Calculated properties

According to SCAN+rVV10, YRhS in F-43m has an atomic volume of 19.2 Å3/atom.
At the HSE06 level, Sr<sub>2</sub>MgCu in P4mm, tetragonal shows an enthalpy of formation of 0.04 eV per atom.